crystal	system	method	remark	result
OH-terminated amorphous Al2O3 (7.2 OH nm⁻²)	N atom (bonded to 2 C, and to Al of the surface) of intact adsorbed pyridine, coverage 0.90 per nm²	PBEsol ΔSCF on r2SCAN+rVV10 geometries	one small patch, and a learned potential made the glass; the surface is metastable, as it has a lower form	N 1s core-electron binding energy (CEBE) from the adsorbate-free substrate's vacuum level on a scale anchored to one measured line 405.57 eV
amorphous InGaZnO4 with 6.9 OH per nm²	N atom (bonded to 2 C and Si; accepting an H bond from O) of intact adsorbed SiMe2(NMe2)2, coverage 0.86 per nm²	r2SCAN ΔSCF on r2SCAN+rVV10 geometries	its lab check passed, but had no case like this; one small patch, and a learned potential made the glass; the surface is metastable, as it has a lower form; a bond of the surface opens	N 1s core-electron binding energy (CEBE) from the adsorbate-free substrate's vacuum level on a scale anchored to one measured line 403.75 eV
bare β-Si3N4(0001)	surface N atom (bonded to 2 Si, and to Hf of the adsorbate; 0.4 Å below the adsorbate-free surface's top heavy atom; one of 3 alike) beside the adsorbed product of the step HfCl3* → HfCl2* + Cl* (earlier: HfCl4 dissociates at its bond to Cl), coverage 0.67 per nm²	HSE06 ΔSCF on r2SCAN+rVV10 geometries	its lab check passed, but had no case like this; the surface is metastable, as it has a lower form; the product may have lower forms	N 1s core-electron binding energy (CEBE) from the adsorbate-free substrate's vacuum level on a scale anchored to one measured line 401.89 eV; N 1s BE shift from the substrate signal -0.76 eV
α-cristobalite SiO2(101) surface with 4.9 single silanol groups per nm²	N atom (in C9H27N3Sn; bonded to H, 2 C and Sn; donating an H bond to O) of reacted Sn(iPr)(NMe2)3 (turned into C9H27N3Sn (with H2 from the slab, on O)), coverage 0.61 per nm²	PBEsol ΔSCF on r2SCAN+rVV10 geometries	its lab check passed, but had no case like this; other products may be lower	N 1s core-electron binding energy (CEBE) from the adsorbate-free substrate's vacuum level on a scale anchored to one measured line 405.78 eV
(2×1)-reconstructed Ge(100) surface with each dimer atom capped by one H	N atom (in C6H18HfN3; bonded to 2 C and Hf; one of 3 alike) of the adsorbed product of the step Ge-H* + Hf(NMe2)4 → Ge-Hf(NMe2)3* + HNMe2, coverage 0.78 per nm²	r2SCAN ΔSCF on r2SCAN+rVV10 geometries	its lab check passed, but had no case like this; the product may have lower forms	N 1s core-electron binding energy (CEBE) from the adsorbate-free substrate's vacuum level on a scale anchored to one measured line 402.94 eV
pristine monoclinic HfO2(-111)	N atom (in C4H12NSi; bonded to H, C and Si, and to Hf of the surface) of reacted SiH2(NHtBu)2 (split into C4H12NSi (on Hf and O) and C4H10N (on Hf)), coverage 0.76 per nm²	PBEsol ΔSCF on r2SCAN+rVV10 geometries	its lab check passed, but had no case like this; other products may be lower	N 1s core-electron binding energy (CEBE) from the adsorbate-free substrate's vacuum level on a scale anchored to one measured line 404.65 eV
bare Ru(0001)	N atom (bonded to 2 C and Hf, and to Ru of the surface; one of 3 alike) of intact adsorbed HfCp(NMe2)3, coverage 0.99 per nm²	PBEsol ΔSCF on r2SCAN+rVV10 geometries	its lab check passed, but had no case like this	BE(N 1s) relative to the Fermi edge with single-line experimental calibration 399.09 eV
hydroxylated monoclinic ZrO2(-111), with 4.5 bridging OH per nm²	N atom (in C12H33HfN4; bonded to 2 C and Hf; one of 2 alike) of reacted Hf(NEtMe)4 (turned into C12H33HfN4 (with H from the slab, on O and Zr)), coverage 0.75 per nm²	PBEsol ΔSCF on r2SCAN+rVV10 geometries	its lab check passed, but had no case like this; other products may be lower	N 1s core-electron binding energy (CEBE) from the adsorbate-free substrate's vacuum level on a scale anchored to one measured line 402.42 eV